Simulation summary

The Cl-Zr pair (Cl(O)–Zr(Al)) in corundum (Al2O3) (charge 0, spin 1, about C1 symmetry, nucleus: Al with 6 O at 1.85 to 2.01 Å, 3.47 Å from the atom with the most spin) was studied in HSE06 hybrid DFT (remark: the ground state is unsure), where its ²⁷Al nuclear quadrupole coupling constant (NQCC) equals -6.24 MHz, its η_EFG equals 0.30, its net unpaired spin inside the atomic Voronoi polyhedron equals 0.005 electrons, its PAW-sphere s spin population of the atom equals 0.002 electrons, its integrated p spin density inside the atomic PAW sphere equals 0.002 electrons and its d-orbital spin population in the atom's PAW sphere equals 0.001 electrons.
Within HSE06 hybrid DFT, the O-O pair (O(N)–O(N)) in AlN (charge +1, spin 1/2, about Cs symmetry, nucleus: Al with 2 N at 1.88 to 1.91 Å and 2 O at 1.99 to 2.00 Å, with the most spin) (remark: this charge is never the stable one) is found to have a ²⁷Al nuclear quadrupole coupling constant (NQCC) of 13.3 MHz, a η_EFG of 0.62, a net unpaired spin inside the atomic Voronoi polyhedron of 0.264 electrons, a PAW-sphere s spin population of the atom of 0.046 electrons, an integrated p spin density inside the atomic PAW sphere of 0.048 electrons and a d-orbital spin population in the atom's PAW sphere of 0.011 electrons.